DFT results

r2SCAN gives an O atom (neighbours Zn at 1.85 Å (which has 3 O), Ga at 1.90 Å (4 O), In at 2.12 Å (3 O); 2.68 Å from the defect) at an O vacancy (charge 0; the missing O was bonded to 2 In and 1 Zn; nearest metals In at 2.1 Å, In at 2.2 Å, Zn at 2.5 Å, Zn at 2.8 Å and Zn at 3.6 Å) in amorphous InGaZnO4 of low density (4.75 g/cm³) (remark: such values missed their lab check; a learned potential made the glass) a ¹⁷O NMR quadrupolar coupling parameter C_Q of 4.88 MHz and an EFG tensor asymmetry of 0.76.